Simulation summary

* the gas-phase reaction TaEt5 → TaEt4 + Et: r²SCAN-D4//PBE0-D3(BJ) bond strength as the dissociation enthalpy at T = 298 K 206.0 kJ/mol